Computed values

Task: estimate the HSE06 hybrid DFT result for Nb on La's site in rhombohedral LaAlO3 (space group R-3c).
Answer: distance from the Nb atom to its nearest neighbour, O (charge -1) 2.14 Å, displacement of the Nb atom from the lattice site (charge -1) 0.85 Å, distance from the Nb atom to its nearest neighbour, O (charge -2) 2.15 Å and displacement of the Nb atom from the lattice site (charge -2) 0.78 Å